First-principles data

[r²SCAN] Y2AuZn3Ga4 [P-4m2, no. 115]: EFG Vzz (Y) = 3.43 ×10²¹ V/m², EFG asymmetry parameter η at the Y site = 0.14
[r2SCAN+rVV10] Sr2CdO2I2 [P2_1/c, no. 14]: EFG Vzz (Sr) = -13.0 ×10²¹ V/m², EFG asymmetry parameter η at the Sr site = 0.70, absolute value of eQV_zz/h at the strontium nucleus = 96.0 MHz, position of the highest-frequency peak in the strontium NQR spectrum = 15.4 MHz, EFG Vzz (Cd) = -30.4 ×10²¹ V/m², EFG asymmetry parameter η at the Cd site = 0.08
[r²SCAN] CaNi2Al5 [Immm, no. 71]: EFG Vzz (Ca) = 2.89 ×10²¹ V/m², EFG asymmetry parameter η at the Ca site = 0.16, absolute value of eQV_zz/h at the calcium nucleus = 2.85 MHz, position of the highest-frequency peak in the calcium NQR spectrum = 0.609 MHz, EFG Vzz (Ni) = 1.16 ×10²¹ V/m², EFG asymmetry parameter η at the Ni site = 0.04
[r2SCAN+rVV10] SrAg2TeSe4 [Imma, no. 74]: EFG Vzz (Sr) = -1.03 ×10²¹ V/m², EFG asymmetry parameter η at the Sr site = 0.69, absolute value of eQV_zz/h at the strontium nucleus = 7.58 MHz, position of the highest-frequency peak in the strontium NQR spectrum = 1.21 MHz, EFG Vzz (Te) = -4.41 ×10²¹ V/m², EFG asymmetry parameter η at the Te site = 0.29
[r2SCAN+rVV10] TcBr3 [Pmmn, no. 59]: EFG Vzz (Tc) = 13.4 ×10²¹ V/m², EFG asymmetry parameter η at the Tc site = 0.68, absolute value of eQV_zz/h at the technetium nucleus = 41.8 MHz, position of the highest-frequency peak in the technetium NQR spectrum = 6.69 MHz
[r²SCAN] WMoNiRu [Pmmm, no. 47]: EFG Vzz (W) = -4.63 ×10²¹ V/m², EFG asymmetry parameter η at the W site = 0.21, EFG Vzz (Mo) = -2.47 ×10²¹ V/m², EFG asymmetry parameter η at the Mo site = 0.76, absolute value of eQV_zz/h at the molybdenum nucleus = 1.31 MHz, position of the highest-frequency peak in the molybdenum NQR spectrum = 0.361 MHz
[r2SCAN+U] Ba2NiRuO6 [Fm-3m, no. 225]: EFG Vzz (Ba) = 0.00 ×10²¹ V/m², EFG Vzz (Ni) = 0.00 ×10²¹ V/m², EFG Vzz (Ru) = 0.00 ×10²¹ V/m², EFG Vzz (O) = 7.68 ×10²¹ V/m², EFG asymmetry parameter η at the O site = 0.00, absolute value of eQV_zz/h at the oxygen nucleus = 4.75 MHz
[r2SCAN+U+rVV10] Rb4LiMn3Br12 [Im-3m, no. 229]: EFG Vzz (Rb) = -0.60 ×10²¹ V/m², EFG asymmetry parameter η at the Rb site = 0.00, absolute value of eQV_zz/h at the rubidium nucleus = 1.93 MHz, position of the highest-frequency peak in the rubidium NQR spectrum = 0.963 MHz, EFG Vzz (Li) = 0.00 ×10²¹ V/m², EFG Vzz (Mn) = -2.69 ×10²¹ V/m²
[r2SCAN+U+rVV10] MnTcCl6 [C2, no. 5]: EFG Vzz (Mn) = 0.98 ×10²¹ V/m², EFG asymmetry parameter η at the Mn site = 0.43, absolute value of eQV_zz/h at the manganese nucleus = 7.79 MHz, position of the highest-frequency peak in the manganese NQR spectrum = 2.26 MHz, EFG Vzz (Tc) = -0.62 ×10²¹ V/m², EFG asymmetry parameter η at the Tc site = 0.48
[r²SCAN] MnNiPd14 [P4/mmm]: EFG Vzz (Mn) = -0.40 ×10²¹ V/m², EFG asymmetry parameter η at the Mn site = 0.00, absolute value of eQV_zz/h at the manganese nucleus = 3.19 MHz, position of the highest-frequency peak in the manganese NQR spectrum = 0.958 MHz
[r2SCAN+rVV10] Cs3NaU3S8 [R-3m, no. 166]: EFG Vzz (Cs) = -13.5 ×10²¹ V/m², EFG asymmetry parameter η at the Cs site = 0.72, absolute value of eQV_zz/h at the cesium nucleus = 1.12 MHz, position of the highest-frequency peak in the cesium NQR spectrum = 0.226 MHz, EFG Vzz (Na) = 0.43 ×10²¹ V/m², EFG asymmetry parameter η at the Na site = 0.00
[r²SCAN] FeNi2Cu [Pmmm]: EFG Vzz (Cu) = 1.04 ×10²¹ V/m², EFG asymmetry parameter η at the Cu site = 0.19, absolute value of eQV_zz/h at the copper nucleus = 5.51 MHz, position of the highest-frequency peak in the copper NQR spectrum = 2.77 MHz
[r²SCAN] Zr3TaFe4 [P4/mmm]: EFG Vzz (Ta) = -5.28 ×10²¹ V/m², EFG asymmetry parameter η at the Ta site = 0.76, absolute value of eQV_zz/h at the tantalum nucleus = 405 MHz, position of the highest-frequency peak in the tantalum NQR spectrum = 81.3 MHz
[r2SCAN+rVV10] La6Ga2ON [Fm-3m, no. 225]: EFG Vzz (La) = -20.2 ×10²¹ V/m², EFG asymmetry parameter η at the La site = 0.00, absolute value of eQV_zz/h at the lanthanum nucleus = 100 MHz, position of the highest-frequency peak in the lanthanum NQR spectrum = 21.5 MHz, EFG Vzz (Ga) = 0.00 ×10²¹ V/m², EFG Vzz (O) = 0.00 ×10²¹ V/m²
[r2SCAN+U] Rb2InPuCl6 [P2_1/c, no. 14]: EFG Vzz (Rb) = -1.73 ×10²¹ V/m², EFG asymmetry parameter η at the Rb site = 0.99, absolute value of eQV_zz/h at the rubidium nucleus = 5.57 MHz, position of the highest-frequency peak in the rubidium NQR spectrum = 3.21 MHz, EFG Vzz (In) = -1.23 ×10²¹ V/m², EFG asymmetry parameter η at the In site = 0.74
[r²SCAN] Ag3Al [I4/mmm, no. 139]: EFG Vzz (Al) = -0.04 ×10²¹ V/m², EFG asymmetry parameter η at the Al site = 0.00, absolute value of eQV_zz/h at the aluminum nucleus = 0.149 MHz, position of the highest-frequency peak in the aluminum NQR spectrum = 0.045 MHz
[r2SCAN+U] GdCu3(OH)6Cl3 [P-3m1, no. 164]: EFG Vzz (H) = 3.83 ×10²¹ V/m², EFG asymmetry parameter η at the H site = 0.05, absolute value of eQV_zz/h at the hydrogen nucleus = 0.265 MHz, position of the highest-frequency peak in the hydrogen NQR spectrum = 0.202 MHz
[r2SCAN+rVV10] AuSH [Aem2, no. 39]: EFG Vzz (H) = 1.79 ×10²¹ V/m², EFG asymmetry parameter η at the H site = 0.03, absolute value of eQV_zz/h at the hydrogen nucleus = 0.124 MHz, position of the highest-frequency peak in the hydrogen NQR spectrum = 0.094 MHz, EFG Vzz (S) = 8.86 ×10²¹ V/m², EFG asymmetry parameter η at the S site = 0.87
[r2SCAN+rVV10] Y4SiI5 [C2/m]: EFG Vzz (Si) = 0.71 ×10²¹ V/m², EFG asymmetry parameter η at the Si site = 0.75
[r²SCAN] SrAu12 [I4/mmm, no. 139]: EFG Vzz (Sr) = 0.73 ×10²¹ V/m², EFG asymmetry parameter η at the Sr site = 0.00, absolute value of eQV_zz/h at the strontium nucleus = 5.36 MHz, position of the highest-frequency peak in the strontium NQR spectrum = 0.894 MHz
[r²SCAN] Ca2In3Ge2 [Cmmm, no. 65]: EFG Vzz (Ca) = -1.10 ×10²¹ V/m², EFG asymmetry parameter η at the Ca site = 0.76, absolute value of eQV_zz/h at the calcium nucleus = 1.08 MHz, position of the highest-frequency peak in the calcium NQR spectrum = 0.218 MHz, EFG Vzz (Ge) = -12.1 ×10²¹ V/m², EFG asymmetry parameter η at the Ge site = 0.39
[r2SCAN+rVV10] C12H10N2O4SZn [C2/c, no. 15]: EFG Vzz (N) = -5.80 ×10²¹ V/m², EFG asymmetry parameter η at the N site = 0.02, absolute value of eQV_zz/h at the nitrogen nucleus = 2.86 MHz, position of the highest-frequency peak in the nitrogen NQR spectrum = 2.16 MHz, EFG Vzz (Zn) = 3.28 ×10²¹ V/m², EFG asymmetry parameter η at the Zn site = 0.40
[r²SCAN] LaPd2 [P6/mmm]: EFG Vzz (La) = -0.47 ×10²¹ V/m², EFG asymmetry parameter η at the La site = 0.00, absolute value of eQV_zz/h at the lanthanum nucleus = 2.35 MHz, position of the highest-frequency peak in the lanthanum NQR spectrum = 0.503 MHz, EFG Vzz (Pd) = 8.17 ×10²¹ V/m², EFG asymmetry parameter η at the Pd site = 0.00
[r²SCAN] Ag2Au6Sn [C2/m, no. 12]: EFG Vzz (Ag) = -1.75 ×10²¹ V/m², EFG asymmetry parameter η at the Ag site = 0.84, EFG Vzz (Sn) = 4.61 ×10²¹ V/m², EFG asymmetry parameter η at the Sn site = 0.99
[r²SCAN] VWC [P3m1, no. 156]: EFG Vzz (C) = -0.01 ×10²¹ V/m²
[r2SCAN+rVV10] BaCdPoO [P63mc]: EFG Vzz (Po) = -6.85 ×10²¹ V/m², EFG asymmetry parameter η at the Po site = 0.00, EFG Vzz (O) = 6.88 ×10²¹ V/m², EFG asymmetry parameter η at the O site = 0.00, absolute value of eQV_zz/h at the oxygen nucleus = 4.26 MHz, position of the highest-frequency peak in the oxygen NQR spectrum = 1.28 MHz
[r²SCAN] LiSnF5 [C2/c, no. 15]: EFG Vzz (Li) = -0.085 ×10²¹ V/m², EFG asymmetry parameter η at the Li site = 0.11, absolute value of eQV_zz/h at the lithium nucleus = 0.082 MHz, position of the highest-frequency peak in the lithium NQR spectrum = 0.041 MHz, EFG Vzz (Sn) = 17.9 ×10²¹ V/m², EFG asymmetry parameter η at the Sn site = 0.05
[r²SCAN] Sr2Ir3AuGa4 [P-4m2]: EFG Vzz (Sr) = 2.35 ×10²¹ V/m², EFG asymmetry parameter η at the Sr site = 0.69, absolute value of eQV_zz/h at the strontium nucleus = 17.4 MHz, position of the highest-frequency peak in the strontium NQR spectrum = 2.78 MHz
[r²SCAN] Zr4MoAu3 [P4/mmm, no. 123]: EFG Vzz (Mo) = 10.5 ×10²¹ V/m², EFG asymmetry parameter η at the Mo site = 0.00, absolute value of eQV_zz/h at the molybdenum nucleus = 5.58 MHz, position of the highest-frequency peak in the molybdenum NQR spectrum = 1.68 MHz
[r2SCAN+rVV10] CsK2Au3P2 [R-3m, no. 166]: EFG Vzz (Cs) = -7.74 ×10²¹ V/m², EFG asymmetry parameter η at the Cs site = 0.00, absolute value of eQV_zz/h at the cesium nucleus = 0.642 MHz, position of the highest-frequency peak in the cesium NQR spectrum = 0.137 MHz, EFG Vzz (K) = 0.23 ×10²¹ V/m², EFG asymmetry parameter η at the K site = 0.00
[r2SCAN+rVV10] Tl2CaTa2O7 [C2/m, no. 12]: EFG Vzz (Tl) = 10.3 ×10²¹ V/m², EFG asymmetry parameter η at the Tl site = 0.96, EFG Vzz (Ca) = 0.24 ×10²¹ V/m², EFG asymmetry parameter η at the Ca site = 0.12, absolute value of eQV_zz/h at the calcium nucleus = 0.238 MHz, position of the highest-frequency peak in the calcium NQR spectrum = 0.051 MHz
[r²SCAN] Hf2Ni2Cu [P4/mbm, no. 127]: EFG Vzz (Hf) = -11.0 ×10²¹ V/m², EFG asymmetry parameter η at the Hf site = 0.92, absolute value of eQV_zz/h at the hafnium nucleus = 896 MHz, position of the highest-frequency peak in the hafnium NQR spectrum = 174 MHz, EFG Vzz (Ni) = 6.60 ×10²¹ V/m², EFG asymmetry parameter η at the Ni site = 0.12